Calculated properties

1. bare alpha-Al2O3 (0001), surface Al atom (bonded to 3 O, and to F of the adsorbate; 0.7 Å above the adsorbate-free surface's top heavy atom) beside reacted NF3 (split into NO (with O from the slab, with no bond to the surface) and 3 × F (on Al)), surface coverage 0.73 nm⁻²: r2SCAN+rVV10 (remark: other products may be lower) minimum Al–O bond length 1.71 angstrom, longest Al–O bond length 1.88 angstrom, d(Al–F_ads) 1.65 angstrom